First-principles data

r2SCAN run on amorphous In-Ga-O with In:Ga = 2:1, In atom (bonded to 5 O; 2.72 Å from the defect) at an O vacancy (charge 0; the missing O was bonded to 4 In; nearest metals In at 1.8 Å, In at 2.1 Å, In at 2.3 Å, In at 2.7 Å and Ga at 3.7 Å) (remark: such values missed their lab check, which had only other elements; a learned potential made the glass) finished: nuclear quadrupole interaction constant C_Q(¹¹⁵In) = -385 MHz, quadrupolar asymmetry parameter η_Q = 0.39
HSE06 on r²SCAN geometries run on amorphous In-Ga-Zn-O (In:Ga:Zn = 3:1:1), In atom (bonded to 5 O at 2.03 to 2.48 Å), melt-quench model no. 5, without defects (remark: such values missed their lab check, which had only other elements; a learned potential made the glass) finished: nuclear quadrupole interaction constant C_Q(¹¹⁵In) = 286 MHz
HSE06 on r²SCAN geometries run on amorphous In-Ga-O with In:Ga = 3:1, In atom (neighbours O at 2.08, 2.09, 2.11, 2.19 and 2.26 Å; nearest metal In at 3.16 Å; 2.41 Å from the defect) at interstitial H (charge +1; as a hydroxyl; nearest metals In at 2.4 Å, In at 2.4 Å, In at 2.8 Å, In at 2.9 Å and In at 2.9 Å) (remark: such values missed their lab check, which had only other elements; a learned potential made the glass) finished: nuclear quadrupole interaction constant C_Q(¹¹⁵In) = -231 MHz, quadrupolar asymmetry parameter η_Q = 0.48
HSE06 on r²SCAN geometries run on In2O3 with an amorphous structure, In atom (bonded to 6 O; 3.28 Å from the defect) at an O vacancy holding two H (charge +2; as one H on metal and a hydroxyl; the missing O was bonded to 4 In; nearest metals In at 2.1 Å, In at 2.1 Å, In at 2.4 Å, In at 2.6 Å and In at 3.5 Å) (remark: such values missed their lab check, which had only other elements; a learned potential made the glass) finished: nuclear quadrupole interaction constant C_Q(¹¹⁵In) = -146 MHz
HSE06 on r²SCAN geometries run on amorphous In-Zn oxide (In:Zn = 1:3), In atom (bonded to 6 O at 2.07 to 2.33 Å), defect-free, quenched sample 5 (remark: such values missed their lab check, which had only other elements; a learned potential made the glass) finished: nuclear quadrupole interaction constant C_Q(¹¹⁵In) = -171 MHz
HSE06 on r²SCAN geometries run on amorphous In-Ga-O with In:Ga = 1:1, In atom (bonded to 5 O; 3.31 Å from the defect) at an O vacancy holding two H (charge +2; as one H on metal and a hydroxyl; the missing O was bonded to 2 In and 2 Ga; nearest metals Ga at 2.0 Å, In at 2.3 Å, Ga at 2.3 Å, In at 3.0 Å and In at 3.3 Å) (remark: such values missed their lab check, which had only other elements; a learned potential made the glass) finished: nuclear quadrupole interaction constant C_Q(¹¹⁵In) = -150 MHz
HSE06 on r²SCAN geometries run on amorphous In-Ga-Zn oxide (In:Ga:Zn = 2:3:1), In atom (bonded to 6 O at 2.11 to 2.40 Å), defect-free, quenched sample 6 (remark: such values missed their lab check, which had only other elements; a learned potential made the glass) finished: nuclear quadrupole interaction constant C_Q(¹¹⁵In) = 67 MHz
HSE06 on r²SCAN geometries run on amorphous In-Zn-O with In:Zn = 2:1, In atom (bonded to 5 O at 2.07 to 2.23 Å), melt-quench model no. 7, without defects (remark: such values missed their lab check, which had only other elements; a learned potential made the glass; the sign means little, as η is near 1) finished: nuclear quadrupole interaction constant C_Q(¹¹⁵In) = 241 MHz
LAK on r²SCAN geometries run on amorphous In-Zn-O with In:Zn = 5:1, In atom (bonded to 5 O; 2.47 Å from the defect) at interstitial H (charge -1; as H on metal; nearest metals In at 1.7 Å, In at 2.5 Å, In at 3.1 Å, In at 3.3 Å and In at 3.4 Å) (remark: such values missed their lab check, which had only other elements; a learned potential made the glass; usually not the lowest form at this charge; includes a lasting rearrangement of the glass) finished: nuclear quadrupole interaction constant C_Q(¹¹⁵In) = -197 MHz
HSE06 on r²SCAN geometries run on amorphous In-Ga-Zn-O (In:Ga:Zn = 2:1:3), In atom (bonded to 6 O; 3.90 Å from the defect) at an O vacancy holding one H (charge -1; as H on metal; the missing O was bonded to 1 Ga and 3 Zn; nearest metals Ga at 1.8 Å, Zn at 1.9 Å, Zn at 2.5 Å, Zn at 2.9 Å and Zn at 3.3 Å) (remark: such values missed their lab check, which had only other elements; a learned potential made the glass; it may ionize in a larger cell; metals trap two of the electrons, and in HSE06 such forms are almost never as stable as charge +1) finished: nuclear quadrupole interaction constant C_Q(¹¹⁵In) = -371 MHz
LAK on r²SCAN geometries run on amorphous In-Ga-O with In:Ga = 1:2, In atom (with a share of the trapped electrons; neighbours O at 2.14, 2.20, 2.28, 2.34, 2.53 and 2.62 Å; nearest metal In at 2.69 Å; 2.66 Å from the defect) at interstitial H (charge -1; as a hydroxyl; nearest metals Ga at 2.4 Å, Ga at 2.6 Å, In at 2.7 Å, Ga at 2.9 Å and In at 2.9 Å) (remark: such values missed their lab check, which had only other elements; a learned potential made the glass; metals trap two of the electrons, and in HSE06 such forms are almost never as stable as charge +1; includes a lasting rearrangement of the glass) finished: nuclear quadrupole interaction constant C_Q(¹¹⁵In) = -339 MHz, quadrupolar asymmetry parameter η_Q = 0.40
HSE06 on r²SCAN geometries run on amorphous In-Zn-O with In:Zn = 1:1, In atom (bonded to 6 O; 3.89 Å from the defect) at an O vacancy with one H 2.0 Å away (charge -1; as H on metal; the missing O was bonded to 1 In and 3 Zn; the metals nearest to the vacant site are In at 1.6 Å, Zn at 1.9 Å, Zn at 2.1 Å, Zn at 2.6 Å and Zn at 3.3 Å) (remark: such values missed their lab check, which had only other elements; a learned potential made the glass; it may ionize in a larger cell; metals trap two of the electrons, and in HSE06 such forms are almost never as stable as charge +1) finished: nuclear quadrupole interaction constant C_Q(¹¹⁵In) = 94 MHz
HSE06 on r²SCAN geometries run on amorphous In-Ga-Zn oxide (In:Ga:Zn = 4:1:1), In atom (bonded to 6 O; 3.84 Å from the defect) at an O vacancy holding one H (charge +1; as H on metal; the missing O was bonded to 4 In; nearest metals In at 2.1 Å, In at 2.2 Å, In at 2.3 Å, In at 2.8 Å and In at 3.8 Å) (remark: such values missed their lab check, which had only other elements; a learned potential made the glass) finished: nuclear quadrupole interaction constant C_Q(¹¹⁵In) = 240 MHz
r2SCAN run on amorphous In-Zn-O with In:Zn = 1:2, In atom (bonded to 5 O; to 6 O without the defect; 2.62 Å from the defect) at an O vacancy with two H 4.1 and 4.2 Å away (charge 0; as two H on metals; the missing O was bonded to 4 In; the metals nearest to the vacant site are In at 2.3 Å, In at 2.6 Å, In at 2.6 Å, In at 2.8 Å and Zn at 3.0 Å) (remark: such values missed their lab check, which had only other elements; a learned potential made the glass) finished: nuclear quadrupole interaction constant C_Q(¹¹⁵In) = 355 MHz, quadrupolar asymmetry parameter η_Q = 0.31
LAK on r²SCAN geometries run on amorphous In-Ga-Zn-O (In:Ga:Zn = 5:1:6), In atom (bonded to 5 O; 3.28 Å from the defect) at interstitial H (charge -1; as H on metal; nearest metals Zn at 1.6 Å, In at 2.0 Å, In at 3.3 Å, In at 3.3 Å and Zn at 3.4 Å) (remark: such values missed their lab check, which had only other elements; a learned potential made the glass; usually not the lowest form at this charge; the sign means little, as η is near 1) finished: nuclear quadrupole interaction constant C_Q(¹¹⁵In) = -234 MHz
HSE06 on r²SCAN geometries run on amorphous In-Ga-Zn oxide (In:Ga:Zn = 3:2:1), In atom (bonded to 5 O; 3.12 Å from the defect) at interstitial H (charge +1; as a hydroxyl; nearest metals Zn at 2.4 Å, Ga at 2.5 Å, Zn at 2.5 Å, In at 2.9 Å and In at 3.1 Å) (remark: such values missed their lab check, which had only other elements; a learned potential made the glass) finished: nuclear quadrupole interaction constant C_Q(¹¹⁵In) = 155 MHz
r2SCAN run on amorphous In-Ga-Zn oxide (In:Ga:Zn = 2:1:2), In atom (neighbours O at 2.08, 2.13, 2.20, 2.46 and 2.57 Å; H at 1.75 Å; nearest metal Ga at 3.02 Å; 1.75 Å from the defect) at an O vacancy holding two H (charge +2; as one H on metal and a hydroxyl; the missing O was bonded to 2 In and 1 Zn; nearest metals In at 1.8 Å, Zn at 2.5 Å, Zn at 2.7 Å, In at 2.8 Å and Zn at 3.2 Å) (remark: such values missed their lab check, which had only other elements; a learned potential made the glass; the structure isn't a minimum in HSE06; includes a lasting rearrangement of the glass) finished: nuclear quadrupole interaction constant C_Q(¹¹⁵In) = -390 MHz, quadrupolar asymmetry parameter η_Q = 0.27
HSE06 on r²SCAN geometries run on amorphous In-Ga-Zn-O (In:Ga:Zn = 2:1:1), In atom (with a share of the trapped electrons; neighbours O at 2.19, 2.25, 2.25, 2.31 and 2.32 Å; nearest metal In at 2.85 Å; 3.73 Å from the defect) at an O vacancy holding one H (charge -1; as H on metal; the missing O was bonded to 1 In and 2 Ga; nearest metals Ga at 1.9 Å, Ga at 2.0 Å, In at 2.3 Å, In at 3.0 Å and Zn at 3.5 Å) (remark: such values missed their lab check, which had only other elements; a learned potential made the glass; it may ionize in a larger cell; metals trap two of the electrons, and in HSE06 such forms are almost never as stable as charge +1) finished: nuclear quadrupole interaction constant C_Q(¹¹⁵In) = -225 MHz, quadrupolar asymmetry parameter η_Q = 0.33
r2SCAN run on amorphous In-Ga-Zn-O (In:Ga:Zn = 10:1:1), In atom (bonded to 5 O at 2.02 to 2.17 Å), melt-quench model no. 5, without defects (remark: such values missed their lab check, which had only other elements; a learned potential made the glass) finished: nuclear quadrupole interaction constant C_Q(¹¹⁵In) = -250 MHz, quadrupolar asymmetry parameter η_Q = 0.65
HSE06 on r²SCAN geometries run on amorphous In-Ga-Zn oxide (In:Ga:Zn = 1:1:4), In atom (bonded to 4 O and 1 H; to 4 O without the defect; 2.06 Å from the defect) at interstitial H (charge -1; as H on metal; nearest metals In at 1.8 Å, In at 2.1 Å, Zn at 2.2 Å, Zn at 2.4 Å and Zn at 3.2 Å) (remark: such values missed their lab check, which had only other elements; a learned potential made the glass; usually not the lowest form at this charge) finished: nuclear quadrupole interaction constant C_Q(¹¹⁵In) = -148 MHz